At the r²SCAN+rVV10 level, Sr2ZnBiP in P2_1/m, No. 11 shows a root-mean-square displacement of Sr along one axis at 0 K of 0.047 angstrom, a root-mean-square displacement of Zn along one axis at 0 K of 0.050 angstrom, a root-mean-square displacement of Bi along one axis at 0 K of 0.037 angstrom and a root-mean-square displacement of P along one axis at 0 K of 0.053 angstrom.
According to r2SCAN, La3BeScS7 in P6_3, No. 173 has a root-mean-square displacement of La along one axis at 0 K of 0.038 angstrom, a root-mean-square displacement of Be along one axis at 0 K of 0.070 angstrom, a root-mean-square displacement of Sc along one axis at 0 K of 0.046 angstrom and a root-mean-square displacement of S along one axis at 0 K of 0.052 angstrom.
At the r2SCAN level, CuRhSiS4 in Imma, No. 74 shows a root-mean-square displacement of Cu along one axis at 0 K of 0.047 angstrom, a root-mean-square displacement of Rh along one axis at 0 K of 0.031 angstrom, a root-mean-square displacement of Si along one axis at 0 K of 0.047 angstrom and a root-mean-square displacement of S along one axis at 0 K of 0.044 angstrom.
According to r²SCAN+rVV10, TlGaSe2 in I4/mcm has a root-mean-square displacement of Tl along one axis at 0 K of 0.052 angstrom, a root-mean-square displacement of Ga along one axis at 0 K of 0.046 angstrom and a root-mean-square displacement of Se along one axis at 0 K of 0.046 angstrom.
According to r2SCAN, full-Heusler Ni2MnAl has a root-mean-square displacement of Ni along one axis at 0 K of 0.042 angstrom, a root-mean-square displacement of Mn along one axis at 0 K of 0.040 angstrom and a root-mean-square displacement of Al along one axis at 0 K of 0.048 angstrom.
At the r2SCAN level, half-Heusler ZrPtSn shows a root-mean-square displacement of Zr along one axis at 0 K of 0.033 angstrom, a root-mean-square displacement of Pt along one axis at 0 K of 0.029 angstrom and a root-mean-square displacement of Sn along one axis at 0 K of 0.033 angstrom.
According to r2SCAN, BeP2N4 in R-3 has a root-mean-square displacement of Be along one axis at 0 K of 0.057 angstrom, a root-mean-square displacement of P along one axis at 0 K of 0.035 angstrom and a root-mean-square displacement of N along one axis at 0 K of 0.048 angstrom.
According to r²SCAN+rVV10, GaSnON in Pca21 has a root-mean-square displacement of Ga along one axis at 0 K of 0.037 angstrom, a root-mean-square displacement of Sn along one axis at 0 K of 0.037 angstrom, a root-mean-square displacement of O along one axis at 0 K of 0.058 angstrom and a root-mean-square displacement of N along one axis at 0 K of 0.050 angstrom.